DFT results

With r2SCAN+rVV10, we obtain for a film of TiN (001) on Hf-terminated SrHfO3 (101) an interlayer distance at the interface of 2.11 Å.